Calculated properties

[r²SCAN+rVV10] amorphous SiBCN with 8% H (modelled as Si28B24N54C8H10), reaction B-N + H2 → B-H + H-N of one molecule with one B-N bond, at one 1.55 Å bond picked for a low transition state, with the attacked B bonded to 3 N, and the leaving N to 2 B and 1 Si at angles of 105° and 118° to the bond, in the product (remark: the glass is a bond-switching model): Bader atomic charge Q of the attacked boron centre = 2.13 e, QTAIM charge of the leaving N atom = -2.06 e, atoms-in-molecules (AIM) net charge of the molecule's attacking hydrogen = -0.64 e, Bader charge of the transferred hydrogen = 0.47 e
[r²SCAN+rVV10] borophosphosilicate glass with three B and two P to 14 Si (modelled as Si28B6P4O75), reaction B-O + HF → B-F + H-O of one molecule with one B-O bond, at one 1.36 Å bond picked for a low transition state, with the attacked B bonded to 3 O, and the leaving O to 1 B and 1 Si at an angle of 139° to the bond, with the molecule beside it, before it reacts (remark: the glass is a bond-switching model): Bader atomic charge Q of the attacked boron centre = 2.44 e, QTAIM charge of the leaving O atom = -1.63 e, Bader charge on the F atom of the molecule = -0.81 e, Bader charge of the transferred hydrogen = 0.76 e